Computed values

Compound, System, Method, Remark, d(Ru–F) of the reacting pair at the TS [Å], d(Ru–C) of the reacting pair at the TS [Å]
a-Al2O3 surface covered with fluorine at 7.2 atoms/nm², "reaction Ru(tmm)(CO)3 → Ru(tmm)(CO)2* + CO (Ru(tmm)(CO)3 = tricarbonyl(trimethylenemethane)ruthenium) at a full inhibitor layer of aniline (bound by aniline → aniline*; 0.9 per nm²), A = 1.11 nm² per cell", r2SCAN+rVV10, an unconfirmed saddle; one patch of a glass that a learned potential made; the slab has a lower form, 2.53, 2.79